Computed values

Crystal	Symmetry	System	Method	Result
vanadium niobium oxide (VNbO4)	P-42_1m	on the lattice of TaNbO4	DFT-PBE	mean distance to the nearest neighbour 1.999 Å; mean distance from the V site to its 6 nearest neighbours 2.058 Å
Ga2NP	P-4m2	-3.6% uniaxial strain along [100], other dimensions held	DFT-PBE	mean distance to the nearest neighbour 2.096 Å; shortest distance from P to its first shell of neighbours 2.280 Å; longest distance from P to its first shell of neighbours 2.292 Å
CuAl	P-6m2	-2.25% uniaxial strain along [0001], other dimensions held	DFT-PBE	mean distance to the nearest neighbour 2.561 Å; shortest distance from Al to its first shell of neighbours 2.561 Å; longest distance from Al to its first shell of neighbours 2.795 Å
titanium tin sulfide (TiSnS4)	-	atomically thin sheet	DFT-PBEsol	mean distance to the nearest neighbour 2.460 Å; height between the outermost atoms 2.897 Å; lattice constant a 3.506 Å; lattice constant b 6.194 Å; mean distance from the Ti site to its 6 nearest neighbours 2.444 Å
silver oxide (AgO2)	Fd-3m	on the lattice of CuO2	DFT-PBE	mean distance to the nearest neighbour 2.068 Å; mean distance from the Ag site to its 6 nearest neighbours 2.068 Å
HfZr2NbO8	Pmm2	+3.6% biaxial strain in the (001) plane, other dimensions held	DFT-PBE	mean distance to the nearest neighbour 2.097 Å; shortest distance from O to its first shell of neighbours 2.080 Å; longest distance from O to its first shell of neighbours 2.107 Å
Si6CSn5	Cm	+2.4% uniaxial strain along [100], other dimensions held	DFT-PBE	mean distance to the nearest neighbour 2.366 Å; shortest distance from Sn to its first shell of neighbours 2.347 Å; longest distance from Sn to its first shell of neighbours 3.325 Å
HfZrSe4	I-4m2	+2.25% biaxial strain in the (001) plane, other dimensions held	DFT-PBEsol	mean distance to the nearest neighbour 2.631 Å; shortest distance from Hf to its first shell of neighbours 2.616 Å; longest distance from Hf to its first shell of neighbours 2.695 Å
MnTe (manganese telluride)	Cmcm	+4.5% biaxial strain in the (001) plane, other dimensions held	DFT-PBEsol	mean distance to the nearest neighbour 2.831 Å; shortest distance from Te to its first shell of neighbours 2.831 Å; longest distance from Te to its first shell of neighbours 2.956 Å
tin platinum sulfide (SnPtS4)	P2/m	+2% biaxial strain in the (100) plane, other dimensions held	PBE+D3(BJ)	mean distance to the nearest neighbour 2.444 Å; shortest distance from Sn to its first shell of neighbours 2.584 Å; longest distance from Sn to its first shell of neighbours 2.604 Å
yttrium scandium indium nitride (Y3Sc3InN7)	R3m	+3% uniaxial strain along [0001], other dimensions held	DFT-PBE	mean distance to the nearest neighbour 2.366 Å; shortest distance from In to its first shell of neighbours 2.390 Å; longest distance from In to its first shell of neighbours 2.390 Å
tridymite-type aluminum phosphate	P6_3mc	+2.4% biaxial strain in the (0001) plane, other dimensions held	DFT-PBE	mean distance to the nearest neighbour 1.581 Å; shortest distance from Al to its first shell of neighbours 1.761 Å; longest distance from Al to its first shell of neighbours 1.778 Å
silver gold selenide (AgAuSe)	Fddd	on the lattice of AgAuTe	DFT-PBEsol	mean distance to the nearest neighbour 2.605 Å; mean distance from the Se site to its 6 nearest neighbours 2.781 Å
intermetallic VNi3	I4/mmm	on the lattice of VPd3	DFT-PBEsol	mean distance to the nearest neighbour 2.698 Å; mean distance from the Ni site to its 12 nearest neighbours 2.706 Å
indium gallium aluminum arsenide (In2Ga2AlAs5)	R3m	+1.2% shear strain between [11-20] and [1-100]	DFT-PBEsol	mean distance to the nearest neighbour 2.484 Å; shortest distance from Al to its first shell of neighbours 2.445 Å; longest distance from Al to its first shell of neighbours 2.504 Å
zirconium titanium nitride (Zr2Ti3N5)	R-3m	+3% biaxial strain in the (0001) plane, other dimensions held	DFT-PBEsol	mean distance to the nearest neighbour 2.203 Å; shortest distance from N to its first shell of neighbours 2.173 Å; longest distance from N to its first shell of neighbours 2.274 Å
InAlN2	Pna21	+2% uniaxial strain along [010], other dimensions held	DFT-r2SCAN	mean distance to the nearest neighbour 1.967 Å; shortest distance from N to its first shell of neighbours 1.896 Å; longest distance from N to its first shell of neighbours 1.915 Å
molybdenum tungsten sulfide (MoWS4)	P-6m2	+1% biaxial strain in the (0001) plane, other dimensions held	PBE+D3(BJ)	mean distance to the nearest neighbour 2.411 Å; shortest distance from W to its first shell of neighbours 2.414 Å; longest distance from W to its first shell of neighbours 2.414 Å
NbC2 (niobium dicarbide)	P6/mmm	on the lattice of NbB2	DFT-PBEsol	mean distance to the nearest neighbour 2.000 Å; mean distance from the C site to its 3 nearest neighbours 1.787 Å
LiIO3 (lithium iodate)	P6_3	+3% uniaxial strain along [0001], other dimensions held	DFT-PBEsol	mean distance to the nearest neighbour 1.881 Å; shortest distance from I to its first shell of neighbours 1.832 Å; longest distance from I to its first shell of neighbours 1.832 Å
Nb2S3Se	-	sheet, +2.4% biaxial strain in its plane	DFT-PBEsol	mean distance to the nearest neighbour 2.493 Å; height between the outermost atoms 3.225 Å; shortest distance from Se to its first shell of neighbours 2.620 Å; longest distance from Se to its first shell of neighbours 2.628 Å
Mn6ZnSnC2	P4/mmm	+3.6% uniaxial strain along [100], other dimensions held	DFT-PBEsol	mean distance to the nearest neighbour 2.079 Å; shortest distance from C to its first shell of neighbours 1.898 Å; longest distance from C to its first shell of neighbours 1.977 Å
nickel aluminum antimonide (Ni3Al2Sb2)	Cm	+1.2% shear strain between [001] and [010]	DFT-PBE	mean distance to the nearest neighbour 2.498 Å; shortest distance from Al to its first shell of neighbours 2.458 Å; longest distance from Al to its first shell of neighbours 3.185 Å
WSSe	-	sheet	DFT-PBEsol	mean distance to the nearest neighbour 2.438 Å; height between the outermost atoms 3.384 Å; lattice constant a 3.208 Å; lattice constant b 5.547 Å; mean distance from the W site to its 6 nearest neighbours 2.462 Å